DFT results

Crystal; Symmetry; Case; Functional; Remark; Result
MgSe₂O₅; Pbcn; neutral magnesium vacancy defect (Vac(Mg)), 32-atom cell, from the pure elements; r²SCAN; -; defect formation enthalpy ΔHf 8.75 eV
NaCrS₂; R3̄m; under -3% of biaxial strain in the (0001) plane; r2SCAN+rVV10; -; "calculated maximum bandgap in the neighbourhood of the Fermi energy 1.549 eV; calculated energy gap between occupied and unoccupied states 1.549 eV"
AsSbSTe₂; R3m; selenium dopant on a sulfur site (Se(S)), 1 in 7; optB88-vdW; -; substitutional energy 0.09 eV
MoPt2-type WPt₂; -; neutral platinum on the tungsten site (Pt(W)), 27-atom cell; r²SCAN; -; density of states within about 0.4 eV of the Fermi energy 0.579 states/eV per atom
InScNBi; P3m1; (112̄0)-oriented surface, 5.3 Å film; revPBE; doubtful: the cells may differ in a second way, such as a distortion that only some of them made, so their differences needn't come from the stated change; density of states within about 0.2 eV of the Fermi energy 0.280 states/eV per atom
MgCd5S3Se3; Pm; -; GGA-PBEsol; -; "lattice parameter a 7.256 angstrom; lattice parameter b 4.200 angstrom; lattice parameter c 10.27 angstrom"
Ni₃Sn; Pmmn; -; LDA; doubtful; density of states within about 0.2 eV of the Fermi energy 0.639 states/eV per atom
Nb₂MoCN₂; P6̄m2; (112̄0)-oriented surface, 7.4 Å film; GGA-PBE; -; surface energy σ 2.57 J/m^2
TaNbP₂; Imm2; -; GGA-PBE; doubtful: it includes the strain energy of another functional's geometry; heat of formation -1.00 eV/atom
ScInS₃; Cm; (010)-oriented surface, 5.7 Å film; GGA-PBE; -; calculated VBM–CBM gap 1.26 eV
PdNi; R-3m; (11-20) surface, 8.1 Å film; LDA; -; magnetic moment per atom 0.53 μ_B/atom
CoPd₃Ni₂; C2/m; -; PET-OMat-S (machine-learned potential); -; bulk modulus 168 GPa
HfZr₂N₃; P3̄m1; titanium dopant on a hafnium site (Ti(Hf)), 1 in 4; GGA-PBE; -; density of states within about 0.4 eV of the Fermi energy 0.337 states/eV per atom
In₂AlP₂As; Cm; (010)-oriented surface, 4.1 Å film; SCAN; -; calculated VBM–CBM gap 2.15 eV
CdZn5S6; P3m1; neutral Zn vacancy (site 3 of 5), 36-atom cell; GGA-PBEsol; doubtful: the moment doesn't fit the electron count, so bands are partly filled on this k-mesh; "net spin magnetization integrated over the cell 0.704 Bohr magnetons; highest spin moment of any atom 0.070 Bohr magnetons"
L10 FePd; -; (110)-oriented surface, 3.8 Å film; GGA-PBE; -; "density of states within about 0.2 eV of the Fermi energy 1.059 states/eV per atom; spin polarisation in the vicinity of the Fermi level -66.86 %; highest spin moment of any atom 3.078 Bohr magnetons"